First-principles data

orthorhombic Ruddlesden–Popper La4310 (space group Cmce) was studied in r²SCAN, where its ΔEf equals -2.7 eV atom⁻¹.
Within HSE, K2SnO3 (space group Pnma) is found to have a computed band gap of 4.0 eV.
Within HSE, Li₂Ti₇Nb₆O₃₀ (space group P3) is found to have a ΔEf of -2.9 eV atom⁻¹.
Cs₂Fe₂ZrMo₆O₂₄ (space group P-1) was studied in r²SCAN+U, where its mass per unit volume equals 3.89 g/cm³ and its energy above the lowest-energy combination of other phases equals -3 meV atom⁻¹.